When KAlO2 in P63/mmc is calculated with r²SCAN, the m_h* (harmonic average over directions) is 2.164 m_0.